First-principles data

- AlNbPd5 (P4/mmm), neutral Pd_{Al} center, 28-atom supercell, referenced to the pure elements: PBEsol ΔE_f 2.5 eV
- In2Ga5As6Sb (R3m), neutral Ga-on-In antisite (next to 4 As), 42-atom cell, from the pure elements: PBEsol (remark: doubtful: it relaxed to a cell whose proportions differ from the given one's by over 8%) ΔE_f -0.3 eV
- Ir2ZnGa (P4/mmm), neutral Ga-on-Zn antisite, 32-atom cell, from the pure elements: PBEsol ΔE_f -0.7 eV
- MgCd2Zn4O7 (Cm), neutral Zn-on-Cd antisite (site 1 of 2), 42-atom cell, from the pure elements: MACE-MPA-0 (machine-learned potential) ΔE_f -0.7 eV
- HfSnS2Te2 (P-3m1), neutral Sn vacancy, 24-atom cell, from the pure elements: MACE-MPA-0 (machine-learned potential) (remark: doubtful: it includes the strain energy of another functional's geometry) ΔE_f 2.8 eV
- Al3BN2P2 (P3m1), neutral P vacancy (3-fold site), 32-atom cell, from the pure elements: PET-OMAD-S (machine-learned potential) ΔE_f 4.5 eV
- AsIn6N5 (Cm), neutral V_{In} center (site 1 of 4), 36-atom supercell, referenced to the pure elements: SevenNet-l3i5 (machine-learned potential) ΔE_f 1.8 eV
- K2S4SbY (P2/m), neutral V_{S} center (next to 2 Sb and 1 Y), 32-atom supercell, referenced to the pure elements: r²SCAN ΔE_f 2.8 eV
- CHf2In MAX phase, neutral V_{In} center, 32-atom supercell, referenced to the pure elements: PET-MAD-S 1.6 (machine-learned potential) ΔE_f 2.6 eV
- Mo15Nb (Pm-3m), neutral V_{Mo} center (site 4 of 4), Nb-rich case, periodic cell with 32 atoms: BEEF-vdW (remark: doubtful: it includes the strain energy of another functional's geometry) ΔE_f 2.9 eV
- C4OZr8 (P-4m2), neutral V_{Zr} center (site 1 of 4), 26-atom supercell, referenced to the pure elements: PET-OMat-S (machine-learned potential) ΔE_f 4.0 eV
- AlC2SiTi4 (P-6m2), neutral V_{Ti} center (site 1 of 2), 32-atom supercell, referenced to the pure elements: vdW-DF-cx (remark: doubtful: it includes the strain energy of another functional's geometry) ΔE_f 5.4 eV
- WSeTe (Pmmn), neutral Se-on-Te antisite, 24-atom cell, from the pure elements: r²SCAN (remark: doubtful: it includes the strain energy of another functional's geometry) ΔE_f -0.8 eV
- GeNbPt (P-6m2), neutral Pt_{Ge} center, 36-atom supercell, referenced to the pure elements: PBEsol ΔE_f -0.7 eV
- Ca2Si3Zn6 (P31m), neutral Ca_{Zn} center (7-fold site), 33-atom supercell, referenced to the pure elements: PBEsol ΔE_f 0.8 eV
- CsHP (P1), neutral V_{H} center (3-fold site), 36-atom supercell, referenced to the pure elements: PBEsol ΔE_f 0.7 eV
- Ag4Al5Ca2 (Fmmm), neutral Ca_{i} center, 33-atom supercell, referenced to the pure elements: MACE-MPA-0 (machine-learned potential) ΔE_f 0.2 eV
- AgBiLa2 (P4/mmm), neutral V_{Bi} center, 32-atom supercell, referenced to the pure elements: PBEsol ΔE_f 2.8 eV
- AgAl3La12 (P4/mmm), neutral V_{La} center (site 2 of 5), 32-atom supercell, referenced to the pure elements: r²SCAN (remark: doubtful: the cell's symmetry or starting geometry may have kept it from a lower structure) ΔE_f 1.2 eV
- HfIn2 (P4/mmm), neutral Hf_{i} center, Hf-rich case, periodic cell with 24 atoms: MACE-MPA-0 (machine-learned potential) ΔE_f 1.1 eV
- Hf4S5Te3 (Pm), neutral V_{Hf} center (site 4 of 4), 24-atom supercell, referenced to the pure elements: r²SCAN+rVV10 (remark: doubtful: it includes the strain energy of another functional's geometry) ΔE_f 5.3 eV
- CN5Nb4Ti2 (P1), neutral V_{Nb} center (site 1 of 4), 36-atom supercell, referenced to the pure elements: r²SCAN ΔE_f 1.2 eV
- O6Ti2Zr (C2), neutral V_{O} center (site 2 of 3), 36-atom supercell, referenced to the pure elements: MACE-MPA-0 (machine-learned potential) ΔE_f 5.6 eV
- O2Si (Im-3m), neutral V_{O} center (site 1 of 2), Si-rich case, periodic cell with 24 atoms: rSCAN ΔE_f 1.9 eV